formula & system & theory & remark & result \\
\hline
reaction of WH$_{2}$F$_{4}$ with H$_{2}$ to form WH$_{3}$F$_{3}$ and HF in the gas phase & - & ωB97X-D3(BJ) & - & d(W–H) of the new bond in the first product 1.72 angstrom; Mayer bond index for the W-H bond formed in the first product 0.82; charge on W in the first product from Hirshfeld population analysis 0.69 e; d(H–F) of the new bond in the second product 0.93 angstrom; Mayer bond order between the newly bonded H and F atoms in the second product 0.97 \\
amorphous Si3N4 with 4.3 NH2 and 4.3 NH per nm² & etch step (*N)3Si(NH2) + HF(g) + NH3(g) → (*N)2SiF(NH2) + *NH + NH3(g) (HF breaking the Si-N back bond, with NH3 as the proton's relay), at the Si that starts bonded to N at 1.72, N at 1.75, N at 1.77 and N at 1.77 Å, whose 1.77 Å bond breaks, 1.16 nm² cell & transition-state theory on RPBE//r2SCAN+rVV10 & r2SCAN+rVV10 missed its lab check on barriers; a higher saddle may lie on the way; its edge-sharing tetrahedra may be unusually reactive; one patch of a glass that a learned potential made; one site of one small amorphous model; the barrier may be largely the molecule's release from another site; the surface is metastable, as it has a lower form & decadic logarithm of the barrier-crossing rate constant in s⁻¹ from the adsorbed state at 25 °C -22.6; decadic logarithm of the barrier-crossing rate constant in s⁻¹ from the adsorbed state at 250 °C -7.3; decadic logarithm of the barrier-crossing rate constant in s⁻¹ from the adsorbed state at 600 °C 0.8 \\
Mg monomer at an A step (square microfacet) on Ir(111) & - & GGA-PBEsol & the same calculation in r2SCAN+rVV10 missed its lab check on barriers & activation energy for adatom hopping on the upper terrace 0.111 eV; ledge diffusion barrier, hopping at the foot of the step 0.420 eV; interlayer hopping barrier E$_{a}$, upper step edge → lower terrace 0.186 eV; additional step-edge barrier for hopping down, taken as descent saddle energy minus terrace saddle energy 0.182 eV \\
aqueous cleavage of the Ge-H bond of GeH2(GeH3)-H (a cluster model of germanium) by HF with H3O⁺ & 3 further explicit waters, etchant at 1 mol/L, its parts already together, direct path with no adduct & r2SCAN-D4/SMD//B3LYP-D4 & this method missed its lab check; ωB97M-V's barriers for Ge and SiGe are far above those from measured etch rates & ΔG‡ at 25 °C (maximum rise in G from the reactants or any prior minimum) 121.7 kJ/mol; log10 of the Eyring rate constant per bond (s⁻¹) at 25 °C and 1 M preassociated etchant -8.5 \\
CH$_{2}$C* → CHC* + H*, Al/Cu-terminated θ-CuAl$_{2}$(101) & - & harmonic transition-state theory on rev-vdW-DF2 & this method missed its lab check on barriers; the surface itself rearranges & log10 of the rate constant of the forward reaction in s⁻¹ at 200 °C 2.7; log10 of the rate constant of the forward reaction in s⁻¹ at 300 °C 4.5; log10 of the rate constant of the forward reaction in s⁻¹ at 400 °C 5.8 \\
amorphous multicomponent oxide with In, Ga and Zn cations in a mole ratio of 1:1:4 & O atom (bonded to 1 In, 1 Ga and 2 Zn; 3.82 Å from the defect) at an O vacancy holding one H (charge +1; as H on metal; the missing O was bonded to 2 Ga and 2 Zn; nearest metals Ga at 1.8 Å, Ga at 1.9 Å, Zn at 2.5 Å, Zn at 2.7 Å and Zn at 3.3 Å) & HSE06 on r2SCAN geometries & such values missed their lab check; a learned potential made the glass; includes a lasting rearrangement of the glass & ¹⁷O quadrupolar coupling constant C_Q -3.76 MHz \\
amorphous HfO$_{2}$ surface with OH at an areal density of 6.7 nm⁻² & O atom (in C4H10O3P; bonded to P, and to Hf of the surface) of reacted BuPO3H2 (split into C4H10O3P (on Hf) and H (on O)), coverage 0.42 per nm² & r2SCAN+rVV10 & one small patch, and a learned potential made the glass; other products may be lower & bond length d(O-P) 1.54 angstrom; bond length between adsorbate O and surface Hf 2.06 angstrom; z coordinate relative to the highest non-hydrogen atom of the slab without adsorbate -1.1 angstrom \\
Mg on Ir's site in amorphous Ir45Ta55 & mean over sites & r²SCAN & not checked against measurements; a learned potential made the glass; only 1 site gave a value; sites were chosen for an easy hop of the host's atom & E$_{m}$ (hop into adjacent Ir vacancy) 0.88 eV \\
amorphous multicomponent oxide with In, Ga and Zn cations in a mole ratio of 1:1:2 & O atom (bonded to 1 In, 1 Ga and 2 Zn; to 1 In, 1 Ga and 1 Zn without the defect; 2.80 Å from the defect) at interstitial H (charge +1; as a hydroxyl; nearest metals Zn at 2.4 Å, Zn at 2.4 Å, Zn at 2.5 Å, In at 2.7 Å and Zn at 2.8 Å) & HSE06 on r2SCAN geometries & such values missed their lab check; a learned potential made the glass; includes a lasting rearrangement of the glass & ¹⁷O quadrupolar coupling constant C_Q 2.14 MHz \\
a shorted capacitor of polar (Pca21) Hf0.5Zr0.5O2 (001) between Ir(001) electrodes & 8 cation planes thick, ordered alloy, fcc Ir strained to fit the film, abrupt single-domain model, polarization counted from cubic fluorite & PBEsol on r2SCAN+rVV10 geometries & the same calculation in HSE06 missed its lab check; the electrode is strained by up to 7.4%; an electrode reconstructed & electron injection barrier at the electrode from which the polarization points away 1.85 eV; E$_{C}$ − E$_{F}$ at the interface that the polarisation points towards 2.63 eV; Φ$_{p}$ (P pointing away from the interface) 2.19 eV; hole Schottky barrier height with polarization pointing toward the interface 1.41 eV \\
GaAs(110) with 1 ML of OH on Ga and 1 ML of H on As (1 ML = one per top-layer atom of that element) & C atom (in C2H5Zn; bonded to 2 H, C and Zn) of the adsorbed product of the step O-H* + ZnEt2 → O-ZnEt* + C2H6, coverage 0.74 per nm² & r2SCAN ΔSCF on r2SCAN+rVV10 geometries & its lab check passed, but had no case like this; the surface is metastable, as it has a lower form; the product may have lower forms & BE(C 1s) relative to E$_{vac}$ of the surface prior to adsorption (single-line experimental calibration) 288.26 eV \\
Si diffusion along the coincidence interface of Mo(001) with TiN(001) & matched at 8:9 surface cells, rotated by 45°, TiN strained by -0.7% and -0.7% & GGA-PBEsol & the same calculation in r2SCAN missed its lab check; an idealized interface & activation energy for diffusion along [010] (including any defect formation energy) 3.58 eV; activation energy for diffusion along [-100] (including any defect formation energy) 3.58 eV; minimum activation energy over directions, referenced to bulk diffusion -0.50 eV; activation energy in the easiest direction minus the bulk value, plus the segregation energy -2.26 eV \\